Computed values

[DFT (r2SCAN)] monoclinic C3 N1 O2 Zr6 (space group C2/m): field gradient Vzz (O) = -0.83 ×10²¹ V/m², field gradient's asymmetry (O) = 0.28, quadrupole coupling size (O) = 0.516 MHz, highest NQR line (O) = 0.152 MHz, field gradient Vzz (N) = -0.82 ×10²¹ V/m², field gradient's asymmetry (N) = 0.32
[DFT (r2SCAN)] tetragonal CuCmOTe (space group P4/nmm): electron mass (in the ab plane) = 1.6 m_e, electron mass (along c) = 1.4 m_e
[DFT (r2SCAN)] La3CuAu2In3 (space group P-62m): elastic constant (C11) = 106 GPa, elastic constant (C12) = 38.8 GPa, elastic constant (C13) = 69.9 GPa, elastic constant (C33) = 101 GPa, elastic constant (C44) = 42.4 GPa
[DFT (r2SCAN)] Ta15Ru (space group Pm-3m): unscreened plasma energy of free electrons = 6.81 eV, lowest plasmon = 22.17 eV, plasmonic quality −ε1/ε2 at 633 nm = 0.15, sunlight absorbed by an opaque piece = 34 %, daylight through a 10 nm film = 28 %, mean interband ε2 from 800 to 2500 nm = 23